* spinel ZnSc2O4, (1 1 1) slab: r2SCAN surface energy γ 1.56 J m⁻²
* indium monosulfide (P-3m1): r2SCAN+rVV10 bulk modulus B_0 30 GPa
* CaAu2O4 (I41/a): B3LYP magnetic moment per atom 0.00 μ_B/atom
* Rb3CuSiTe4 (P212121): r2SCAN elastic shear modulus 6 GPa, elastic modulus 16 GPa
* tantalum triselenide (Pnma): optB86b-vdW mass per unit volume 8.12 g/cm3, energy relative to competing phases 37 meV per atom, electronic DOS g(E_F) 0.25 per eV per atom
* PbSn2PoTe2 (I4/mmm): r2SCAN+rVV10 mass per unit volume 7.55 g/cm3, energy relative to competing phases 16 meV per atom, atomization energy per atom 3.20 eV per atom
* LiTiPtIn (F-43m): r2SCAN elastic shear modulus 64 GPa, elastic modulus 165 GPa
* spinel ZnFe2O4 (Fd-3m), element: Fe: PBEsol+U+V (U and V by linear response) largest atomic magnetic moment from PBEsol+U+V 3.95 Bohr magnetons
* Mo2TcSi (P42/mmc), (1 0 2) slab: r2SCAN surface energy γ 2.71 J m⁻²
* Ba2ZnAs2 (Ibam): r2SCAN formation enthalpy -1.17 eV per atom
* ZrNbMoO6(AsO4) (P42): TASK calculated difference between the minimum direct gap and the fundamental gap with the TASK functional 0.03 eV
* Si8BC8P (P3m1): r2SCAN+rVV10 (remark: without scattering by electrons) κ_lat along the a axis at 300 K from the phonon Boltzmann equation in r2SCAN 375.61 W/mK, κ_ph(300 K) parallel to b from the Peierls–Boltzmann equation at the r²SCAN level 375.61 W/mK, r2SCAN BTE lattice thermal conductivity along c at 300 K 263.79 W/mK, isotope-pure κ_ph at T = 300 K, averaged over directions (BTE, r2SCAN) 380.54 W/mK, κ_L along the highest-κ direction at 300 K (r2SCAN, BTE) 375.61 W/mK
* Na2MnTiS4 (P2/m): r2SCAN mean atomic volume 18.8 A^3/atom
* Co3Cu (Pm-3m): r2SCAN mass per unit volume 9.05 g/cm3, energy relative to competing phases 91 meV per atom, atomization energy per atom 4.43 eV per atom, electronic DOS g(E_F) 0.75 per eV per atom
* Zn5In18AlO5N19 (Pm), (0 0 1) slab: r2SCAN+rVV10 surface energy γ 1.37 J m⁻²
* orthorhombic magnesium germanium nitride, temperature: 300: HSE06 phonon thermal conductivity in the direction of highest conductivity at 300 K from HSE06 Boltzmann transport calculations 71.03 W/mK, orientation-averaged phonon thermal conductivity at 300 K excluding phonon-isotope scattering (BTE with the HSE06 hybrid functional) 74.50 W/mK, τ_4ph⁻¹/τ_tot⁻¹ for heat-carrying phonons at T = 300 K (HSE06, Boltzmann equation) 1.8 %, MFP below which phonons contribute 50% of κ_lat at 300 K (HSE06, BTE) 290.1 nm, κ_ph(300 K) along a from HSE06 Boltzmann transport calculations 65.09 W/mK, lattice thermal conductivity along the b axis at 300 K from the Boltzmann transport equation with HSE06 66.31 W/mK
* M′-neodymium tantalate: HSE06 (remark: 4f levels left out) calculated band gap 5.59 eV
* Ti4TaN4 (I4/m), (3 1 0) slab: r2SCAN surface energy γ 1.79 J m⁻²
* W3B5 (P-62m): r2SCAN electronic DOS g(E_F) 0.31 per eV per atom
* Er15Ga2Si14 (Pmma): r2SCAN+rVV10 mass per unit volume 7.91 g/cm3, energy relative to competing phases 8 meV per atom, electronic DOS g(E_F) 0.44 per eV per atom
* NaCaSnBrCl4 (P21/c): r2SCAN+rVV10 elastic shear modulus 10 GPa, elastic modulus 24 GPa
* ScCrBC (P63mc): r2SCAN mass per unit volume 4.58 g/cm3, energy relative to competing phases 98 meV per atom, atomization energy per atom 5.79 eV per atom, electronic DOS g(E_F) 0.28 per eV per atom
* CuInGe2N4 (I-4): r2SCAN+rVV10 magnetic moment per atom 0.00 μ_B/atom
* hexaindium heptasulfide (P21/m): derived from AMSET without the carriers' screening of phonons (r2SCAN's bands fitted to HSE06's, with spin-orbit coupling), and from the phonons' Boltzmann equation (r2SCAN) peak dimensionless figure of merit for electron carriers at 300 K with the calculated phonon thermal conductivity κ_ph 0.12
* KMn4As3 (P4/mmm): r2SCAN magnetic moment per atom 0.00 μ_B/atom
* ordered Ga0.25Al0.75 (P63/mmc): r2SCAN mass per unit volume 3.86 g/cm3, energy relative to competing phases 48 meV per atom, atomization energy per atom 3.36 eV per atom, electronic DOS g(E_F) 0.35 per eV per atom
* MgZr4N6 (C2): HSE06 formation enthalpy -1.54 eV per atom
* chalcopyrite In0.5Al0.5As (I-42d): HSE06 formation enthalpy -0.48 eV per atom
* Mg2PdCu3 (P63/mmc): r2SCAN width of the hyperbolic energy window 0.00 eV, C* (CIE L*C*h) 8, L* colour parameter 87, colour coordinate a* 2, b* color value (+ yellow, − blue) 7, minimum ħω_p over polarizations 6.30 eV
* Cu3In7 (Im-3m): r2SCAN width of the hyperbolic energy window 0.00 eV, C* (CIE L*C*h) 1, L* colour parameter 92, colour coordinate a* -1, b* color value (+ yellow, − blue) -1, minimum ħω_p over polarizations 5.53 eV
* lead(II) molybdate (I41/amd): HSE06 calculated band gap 3.97 eV
* LiZnGaGeP2S2 (P2): Boltzmann equation in r2SCAN wave-like tunneling fraction of the lattice thermal conductivity at 300 K from the Boltzmann transport equation with r2SCAN 0.87 %, κ_L,max/κ_L,min (r2SCAN, 300 K) 3.7, lattice thermal conductivity along the least conductive direction at 300 K (r2SCAN) 6.16 W/mK, r2SCAN average phonon linewidth-to-frequency ratio at 300 K 0.8 %, average κ_L at 300 K (BTE, r2SCAN) 17.06 W/mK